First-principles data

- Li2TaNbO6 [C2/m]: HSE06 (remark: doubtful: it includes the strain energy of another functional's geometry) energy relative to the C2 order -0.491 meV/atom
- monoclinic Ga2Ag2SeS3 [Cm], P1 site ordering, fraction of unlike pairs = 67%: MACE-MPA-0 (machine-learned potential) energy relative to the C2 order 29.58 meV/atom